First-principles data

With DFT (PBEsol), we obtain for BaSrBi2O6 (space group No. 8) (remark: doubtful: the cell and its end members may not have kept one structure) an excess enthalpy over a mechanical mixture of C2/m BaBiO3 and C2/m SrBiO3 of 3.594 meV/atom.

Calculations on a neutral Al vacancy (V_Al) (site 1 of 3) in Sr2CaAg2Al7 (space group No. 12) (36-atom cell, from the pure elements) with vdW-DF-cx (remark: doubtful: it includes the strain energy of another functional's geometry) yield a formation enthalpy of 1.60 eV.

With r2SCAN+D3(BJ), we obtain for HfTi2Te6 (space group No. 162) a mean density of states in a window of roughly ±0.4 eV centred on EF of 0.443 states/eV per atom and an excess enthalpy over a mechanical mixture of P-3m1 TiTe2 and P-3m1 HfTe2 of 10.17 meV/atom.

Calculations on the (100) surface of FePtCu2 (space group I-4m2) (5.5 Å film) with HSE06 hybrid DFT yield a WF of 4.49 eV.

With HSEsol, we obtain for the (100) surface of V4Pd (space group Fmmm) (9.2 Å film) a WF of 3.86 eV.

With DFT (PBEsol), we obtain for HfCu2In (space group No. 225) a calculated Eg of 0.00 eV.

Calculations on a neutral Ba vacancy in BaSrSiO4 (space group P21/m) (28-atom cell, from the pure elements) with DFT-LDA (remark: doubtful: it includes the strain energy of another functional's geometry) yield a formation enthalpy of 9.87 eV.

Calculations on ScZn2Ge (space group No. 123) with r2SCAN meta-GGA yield a lattice parameter along the a axis of 3.943 angstrom and a cell length c of 4.202 angstrom.

With DFT-LDA, we obtain for the (11-20) surface of In5N4P (space group R3m) (5.4 Å film) an ionization energy of 5.21 eV.

With r2SCAN meta-GGA, we obtain for the Ba3CrN3(0001) surface (space group No. 176) (8.1 Å film) a WF of 2.24 eV.

With r2SCAN+SOC, we obtain for a W substitutional on Sc (W_Sc) in ScZrTe (space group No. 129) (1 in 8) (remark: doubtful: it includes the strain energy of another functional's geometry) a substitutional energy of 3.96 eV.

With DFT (PBEsol), we obtain for the Co2Pd3Ni2(11-20) surface (space group No. 160) (3.9 Å film) a specific surface energy of 2.18 J m-2.